When Ga_{Al} (12-fold site) in Al8Fe4Hf [I4/mmm] (site fraction 1/32) is calculated with r2SCAN (remark: doubtful), the substitution energy E_sub is 0.28 eV. When Mg substituting for In (next to 2 As and 2 P) in In5GaP4As2 [P-4m2] (1 in 10) is calculated with PBEsol, the substitution energy E_sub is 0.09 eV. When Sn_{Bi} in BiHgPSr2 [P-1] (site fraction 1/6) is calculated with SOGGA (remark: doubtful: it includes the strain energy of another functional's geometry), the substitution energy E_sub is 0.42 eV. When Ta substituting for Te in hexagonal GaTe [P63/mmc] (1 in 16) is calculated with MACE-MPA-0+D3(BJ) (machine-learned potential), the substitution energy E_sub is 3.73 eV. When Au_{Pt} in AlCuIrPt [F-43m] (site fraction 1/8) is calculated with r2SCAN+rVV10, the substitution energy E_sub is 0.98 eV. When Ga substituting for Ge in stannite Cu2ZnGeSe4 [I-42m] (1 in 4) is calculated with MACE-MPA-0 (machine-learned potential), the substitution energy E_sub is -0.86 eV. We ran SevenNet-0 (machine-learned potential) on Tl_{Mg} in Mg2Pt [I4/mcm] (site fraction 1/16) and found that its substitution energy E_sub is 0.95 eV. We ran GAM on Cd_{Cu} (site 1 of 2) in kesterite-type CZGeS (site fraction 1/8) and found that its substitution energy E_sub is 0.77 eV. When Te_{As} (site 1 of 2) in As3Ga2In2P [C2] (site fraction 1/12) is calculated with HSE06 (remark: doubtful), the substitution energy E_sub is 0.98 eV. When Ti_{Zr} (8-fold site) in Ga3Zr5 [P6_3/mcm] (site fraction 1/20) is calculated with r2SCAN, the substitution energy E_sub is 0.07 eV. When Al_{Zn} in CsCl-type YZn (site fraction 1/16) is calculated with r2SCAN, the substitution energy E_sub is -0.18 eV. We ran PET-OMat-S (machine-learned potential) on Pb substituting for In (site 2 of 2) in In4GaAlN6 [R3] (1 in 8) and found that its substitution energy E_sub is 1.73 eV.